Simulation summary

the reaction (CH3)3CNH2* → CH3C(CH2)(CH3)NH2* + H* on Mo(110) precovered with 2.3 (EtCp) per nm², 1.75 nm² cell
functional: RPBE//rev-vdW-DF2
remark: any barrier to entering the layer is left out
energy of the transition state relative to the gas-phase reactant: 1.74 eV

diffusion of the Mo self-interstitial along the coincidence interface of tetragonal MoSi2(110) with Ru(0001), matched at 7:19 surface cells, rotated by 4.2°, Ru strained by 1.6% and 1.3%
functional: RPBE
remark: the same calculation in r2SCAN missed its lab check; an idealized interface; metastable, as the host can rebuild around the defect; the defect's lowest form includes an antisite, and might come apart
segregation energy from the same defect in bulk MoSi2 (negative if bound): -3.31 eV

HfZrO4 (Pc), (Vac_{O}–H_{i}) defect complex, O site, CN = 2 Hf + 2 Zr, ⟨d⟩ = 2.19 Å, M = 0 μB (q = -1) and 1 μB (q = -2), metastable geometry for q = -2
functional: HISS
remark: such values missed their lab check
vertical photoionization energy (electron release from charge -2): 1.34 eV

Me-amd* + SiCl3* formation from SiCl3N(C(CH3)(NCH3))(CH3)* on (110)-oriented, Co/Si-terminated CoSi2, Me-amd: N,N'-dimethylacetamidinate
functional: rev-vdW-DF2
remark: not checked against measurements; a lower, chelated state may have been missed
reaction energy (each species adsorbed separately): -1.52 eV

Ru(cymene)(tmm) adsorbed on Ru(0001) precovered with 10.1 H per nm², 1.59 nm² cell, cymene: p-cymene, tmm: trimethylenemethane
functional: rev-vdW-DF2
remark: this method missed its lab check on clean surfaces; the search may have missed a lower arrangement of the layer
adsorption energy (negative if bound): -1.35 eV
change in adsorption energy from the clean surface (positive if weaker): 0.45 eV

alpha-Ge, substitutional vanadium, at the measured lattice, charge -1, spin 1, about Td symmetry, nucleus: Ge with 4 Ge at 2.45 Å, 8.0 Å from the atom with the most spin, mean of 12 alike
functional: HSE06
remark: the isotropic part lacks core polarization
principal ⁷³Ge hyperfine value (smallest in size): 0.65 MHz
principal ⁷³Ge hyperfine value (middle in size): 0.66 MHz
principal ⁷³Ge hyperfine value (largest in size): 0.88 MHz

amorphous InGaZnO4 quenched at 3 K/ps, Ga atom (bonded to 5 O; 3.37 Å from the defect) at an O vacancy with one H 2.2 Å away (charge -1; as H on metal; the missing O was bonded to 1 In, 1 Ga and 2 Zn; the metals nearest to the vacant site are Ga at 1.7 Å, Zn at 1.8 Å, Zn at 2.3 Å, In at 2.4 Å and Zn at 2.9 Å)
functional: r2SCAN
remark: not checked against measurements; a learned potential made the glass; metals trap two of the electrons, and in HSE06 such forms are almost never as stable as charge +1; without the cell's charged background, about 0.2 eV higher per unit of positive charge; with the core hole its sign may differ
initial-state Ga 1s binding-energy shift (relative to its element's mean in the defect-free film): -0.15 eV
initial-state Ga 1s binding-energy shift (relative to the same atom without the defect): -0.22 eV

monoclinic HfO2 (P21/c), Ta on Hf's site next to Y on Hf's site, charge -1, spin 1/2, about C1 symmetry, nucleus: Hf with 7 O at 2.04 to 2.24 Å, 3.41 Å from the atom with the most spin
functional: HSE06
remark: hardly checked against measurements for such a metal; the isotropic part lacks core polarization
principal ¹⁷⁷Hf hyperfine value (smallest in size): 20.1 MHz
principal ¹⁷⁷Hf hyperfine value (middle in size): 20.9 MHz
principal ¹⁷⁷Hf hyperfine value (largest in size): 21.4 MHz

SiC (P63mc), N_i at the 90° Si-core Shockley partial in the basal plane, 4H polytype, Burgers vector 1/3⟨1-100⟩, line along ⟨11-20⟩, glide plane (0001), core structure: glide set, with the single-period reconstruction, one defect per 12.3 Å of line
functional: HSE06 on r2SCAN geometries
remark: the same calculation in r2SCAN missed its lab check in Si
binding energy to the dislocation (positive if they attract, Fermi level 0.76 eV above the valence band): 4.13 eV
binding energy to the dislocation (positive if they attract, Fermi level 2.61 eV above the valence band): 3.73 eV

W (Pm-3n), Ta migration by the vacancy mechanism, on W's site, paired with a vacancy of W
functional: optB86b-vdW on r2SCAN geometries
remark: not checked against measurements
migration barrier (along [100]): 2.99 eV
upper bound on the migration barrier (in all three dimensions): 3.10 eV
top of the highest hop in which the guest moves (above the lowest guest-vacancy pair): 1.05 eV
solute-vacancy binding energy (positive if they attract): 0.10 eV

amorphous In-Zn mixed oxide with a molar In-to-Zn ratio of 1:1, O atom (bonded to 3 In and 1 Zn; 3.65 Å from the defect) at interstitial H (charge -1; as a hydroxyl; nearest metals In at 2.5 Å, In at 2.7 Å, In at 2.8 Å, In at 2.8 Å and In at 3.1 Å)
functional: r2SCAN
remark: such values missed their lab check; a learned potential made the glass; it may ionize in a larger cell; metals trap two of the electrons, and in HSE06 such forms are almost never as stable as charge +1; the sign means little, as η is near 1
quadrupole coupling C_Q of ¹⁷O: -1.78 MHz
field-gradient asymmetry η: 0.94

amorphous In-Ga oxide (In:Ga = 3:1), O atom (bonded to 3 In at 2.06 to 2.14 Å), defect-free, quenched sample 7
functional: LAK on r2SCAN geometries
remark: such values missed their lab check; a learned potential made the glass
quadrupole coupling C_Q of ¹⁷O: 4.14 MHz

the reaction CH3C(CH2)NH2* → CH3C(CH)NH2* + H* on Pt(111)
functional: harmonic transition-state theory on r2SCAN+rVV10//rev-vdW-DF2
remark: the same calculation in rev-vdW-DF2 missed its lab check on barriers
log10 of the forward rate constant in s⁻¹ (200 °C): 5.6
log10 of the forward rate constant in s⁻¹ (300 °C): 6.9
log10 of the forward rate constant in s⁻¹ (400 °C): 7.9
log10 of the backward rate constant in s⁻¹ (300 °C, per site at unit coverages): 5.7
log10 of the reaction probability per collision from the gas (300 °C): 0.0

monoclinic ZrO2, Pd_{Zr} center, charge -1, spin 1/2, about C1 symmetry, nucleus: O with 3 Zr at 2.09 to 2.20 Å and 1 Pd at 2.25 Å, 2.25 Å from the atom with the most spin
functional: r2SCAN on HSE06 geometries
remark: in a test radical the isotropic part was over 25% off the all-electron value
isotropic ¹⁷O hyperfine coupling a: -76.4 MHz
axial ¹⁷O hyperfine coupling b (A∥ = a + 2b): -16.4 MHz

*CHCO → *CHC + *O over Ir(100)
functional: harmonic transition-state theory on r2SCAN+rVV10//rev-vdW-DF2
remark: the same calculation in rev-vdW-DF2 missed its lab check on barriers
log10 of the forward rate constant in s⁻¹ (200 °C): -3.8
log10 of the forward rate constant in s⁻¹ (300 °C): -1.0
log10 of the forward rate constant in s⁻¹ (400 °C): 1.0
log10 of the backward rate constant in s⁻¹ (300 °C, per site at unit coverages): -1.9

bare Al(111), ordered monolayer of the phosphonic acid C7H9O3P (R-PO(OH)2 → RPO3H* + ½ H2, R = benzyl), 4.84 molecules per nm², 2 per cell
functional: r2SCAN+rVV10 on rev-vdW-DF2 geometries
remark: not checked against measurements
work function of the uncoated surface: 4.16 eV

otherwise clean Si0.5Ge0.5(001)-(2×1) coherently strained to Si (−2.0% strain), reaction CH2* → CH* + H* (decomposition of an adsorbed fragment; the group's H moves to a surface Si atom that is two bonds from its site) bridging the two atoms of one dimer (Si and Si), 2.36 nm² surface cell
functional: HSE06-D3(BJ)//r2SCAN+rVV10
remark: not checked against measurements; one random arrangement of the alloy
reaction energy: 0.61 eV
reaction energy (to the product, at the best site found): 0.55 eV

Rh (Fm-3m), cleavage through a sheet of P on Rh sites in the (111) plane, 4.0 P per nm² or 1 per 4 primitive cells of the plane, neutral cell, cut between atomic planes 2.19 Å apart
functional: RPBE on rescaled r2SCAN geometries
remark: not checked against measurements
change in the rigid work of separation per P atom (from the pure crystal's): -0.95 eV
peak traction (in rigid separation, estimated at r2SCAN's peak opening): 25.5 GPa
relative change in the peak traction (from the pure crystal's, estimated at r2SCAN's peak opening): -14.3 %

gaseous Co(EtCp)(OH), name: (ethylcyclopentadienyl)(hydroxo)cobalt
functional: ωB97M-V//ωB97X-D3(BJ)
remark: not checked against measurements; spin-contaminated
vertical ionization energy: 8.02 eV

wurtzite AlN (P63mc), Cr on Al's site, charge -1, spin 2, about C3v symmetry, nucleus: Al with 4 N at 1.86 to 1.91 Å, 3.08 Å from the atom with the most spin, mean of 3 alike
functional: HSE06
remark: the isotropic part lacks core polarization
principal ²⁷Al hyperfine value (smallest in size): 3.58 MHz
principal ²⁷Al hyperfine value (middle in size): 3.95 MHz
principal ²⁷Al hyperfine value (largest in size): 5.52 MHz

Be-Ge co-doped wurtzite GaN with 12.5% Be and 12.5% Ge on the cation sites, no applied stress, one quasirandom Ga36Be6Ge6N48 supercell, single-domain homogeneous reversal by way of the h-BN-type structure
functional: PBEsol
remark: not checked against measurements
switching barrier: 435.3 meV per formula unit
energy of the reversed state relative to the start, with the dopants left in place: 0.9 meV per formula unit
spontaneous polarization (half the charge switched along c): 137.8 μC/cm²

interstitial Cl in a non-crystalline In-Ga-Zn mixed oxide (In:Ga:Zn = 1:1:2 by moles of metal), site where it relaxes to chloride at q = -1, with Cl–Zn bonds of 2.34 and 2.38 Å, Fermi level at the CBM, referenced to ½Cl2
functional: DD-PBE0
remark: a learned potential made the glass; not checked against measurements; one site in one model
formation energy (charge -1): -2.12 eV

single Al atom adsorbed at a close-packed step of Ni(100)
functional: transition-state theory on RPBE
remark: the same calculation in r2SCAN+rVV10 missed its lab check on barriers
rate per path of descending the step by a hop (25 °C): 0.041 s⁻¹
rate per path of descending the step by a hop (100 °C): 30 s⁻¹
rate per path of descending the step by a hop (250 °C): 56000 s⁻¹
rate per path of descending the step by a hop (400 °C): 3.7e+06 s⁻¹

adsorbate-free Ta(110), Cl atom (in Cl4Ta; bonded to Ta, and to Ta of the surface; one of 2 alike) of the adsorbed product of the step TaCl5 → TaCl4* + Cl*, 0.81 nm⁻² coverage
functional: PBEsol ΔSCF on r2SCAN+rVV10 geometries
remark: its lab check passed, but had no case like this; the product may have lower forms
core-level Cl 2p3/2 binding energy (from the Fermi level, calibrated to one measured line): 199.23 eV